First-principles data

| Formula | System | Theory | Remark | Result |
|---|---|---|---|---|
| α-cristobalite SiO₂(101) slab bearing 4.9 single silanols (≡Si-OH) per square nanometer of surface | band of the bend of OH bonded to Si (the lower in wavenumber of 2 such; one mode per cell) at the reacting site before the step O-Hf(C5H5)(NMe2)2* → O-HfH(C5H5)(NMe2)* + MeN=CH2 (earlier: HfCp(NMe2)3 binds at O-H and loses NMe2 as HNMe2), 1.6 nm² per periodic cell | r²SCAN+rVV10 | not checked against measurements | integrated IR absorption intensity per cell, polarised along the surface normal 1.5 km/mol |
| otherwise H-covered Si(001)-2×1 | band of the antisymmetric deformation of GeH3 bonded to Si (one mode per cell) at the reacting site after the step Ge2H6(g) → GeH3* + GeH3* (at neighbouring atoms of two dimers in one row (bare Si and bare Ge)), 2.4 nm² cell | DFT (PBEsol) | not checked against measurements; the product may have lower forms | integrated IR absorption intensity per cell, polarised along the surface normal 2.4 km/mol |
| amorphous Si₃N₄ with 4.3 NH₂/nm² and 4.3 NH/nm² | band of the antisymmetric N-H stretch of NH2 bonded to Si (the lower in wavenumber of 2 such; 2 modes per cell), 1.2 nm² per periodic cell | DFT (PBEsol) | not checked against measurements; one small patch, and a learned potential made the glass; rough, from few k-points | I_IR per cell (in-plane, x + y) 28 km/mol |